monoclinic Sn₂Ge₃Si₇ in Cm, aluminum at the germanium position (Al_Ge) (next to 2 Ge and 2 Si), 1/9 substitution by optB86b-vdW (remark: doubtful: it includes the strain energy of another functional's geometry) → substitutional energy 0.23 eV
tetragonal TaNi₁₄Ga in P4/mmm, palladium at the nickel position (Pd_Ni) (site 1 of 5), 1/28 substitution by r²SCAN+rVV10 (remark: doubtful: it includes the strain energy of another functional's geometry) → substitutional energy 0.31 eV
Ba3W2O9 in R-3c, Sc substituting for Ba, 1 in 6 by DFT-HSE06 → substitutional energy 2.25 eV
trigonal Li₂Nb₂Se₃S in P3m1, hafnium at the niobium position (Hf_Nb) (next to 3 S and 3 Se), 1/8 substitution by DFT-HSE06 (remark: doubtful: it includes the strain energy of another functional's geometry) → substitutional energy -0.69 eV
trigonal InGa₅S₆ in P3m1, tin at the indium position (Sn_In), 1/4 substitution by HSE06+D3(BJ) (remark: doubtful: it includes the strain energy of another functional's geometry) → substitutional energy 1.68 eV
monoclinic InGaS₂Se in Cm, arsenic at the sulfur position (As_S) (next to 1 Ga and 2 In), 1/12 substitution by SevenNet-0+D3(BJ) (machine-learned potential) → substitutional energy 1.23 eV
tetragonal gallium(III) selenide (Ga₂Se₃) in I4₁md, antimony at the selenium position (Sb_Se) (3-fold site), 1/24 substitution by PBEsol+D3 (remark: doubtful: it includes the strain energy of another functional's geometry) → substitutional energy 1.86 eV
cubic TaZn₇ in Fm-3m, indium at the zinc position (In_Zn) (next to 12 Zn), 1/28 substitution by DFT-r2SCAN → substitutional energy 0.32 eV
Mo2V2STe7 in P3m1, Fe substituting for V (6-fold site), 1 in 6 by PET-OMat-S (machine-learned potential) (remark: doubtful: it includes the strain energy of another functional's geometry) → substitutional energy 0.63 eV
tetragonal LiAgGa₂Se₄ in I-4, iodine at the selenium position (I_Se), 1/20 substitution by PBEsol+D3(BJ) (remark: doubtful: it includes the strain energy of another functional's geometry) → substitutional energy 1.16 eV
Li2CuAs in P-3m1, Na substituting for Li, 1 in 36 by DFT (LDA) (remark: doubtful: it includes the strain energy of another functional's geometry) → substitutional energy 0.73 eV
orthorhombic iron distannide (FeSn₂) in Fmmm, silicon at the tin position (Si_Sn) (site 2 of 2), 1/24 substitution by DFT-r2SCAN (remark: doubtful: it includes the strain energy of another functional's geometry) → substitutional energy 0.44 eV
tetragonal FeIr₂Zn in P4/mmm, indium at the zinc position (In_Zn), 1/8 substitution by MACE-MPA-0 (machine-learned potential) → substitutional energy 0.34 eV
RbCuTe3 in C2/c, Zn substituting for Cu, 1 in 6 by DFT-HSE06 (remark: doubtful: it includes the strain energy of another functional's geometry) → substitutional energy -0.36 eV
rutile germanium dioxide, beryllium at the germanium position (Be_Ge), 1/8 substitution by DFT-HSE06 (remark: doubtful: it includes the strain energy of another functional's geometry) → substitutional energy 4.42 eV
rhombohedral Sb₂STe₂ in R-3m, germanium at the antimony position (Ge_Sb), 1/14 substitution by r²SCAN+D3(BJ) → substitutional energy 0.56 eV